MgSn2Br6 in C2/m | LDA | lowest optical phonon at the zone centre (negative if imaginary): 39.60 cm⁻¹
LaGa2 in P6/mmm, -2% uniaxial strain along [1-100] | PBEsol | lowest optical phonon at the zone centre (negative if imaginary): 56.67 cm⁻¹
Sr2Ag2CoO2Se2 in I4/mmm | MACE-MPA-0 (machine-learned potential) | lowest optical phonon at the zone centre (negative if imaginary): 44.87 cm⁻¹
La4Au3Ga in Pmm2 | PBEsol | lowest optical phonon at the zone centre (negative if imaginary): 14.65 cm⁻¹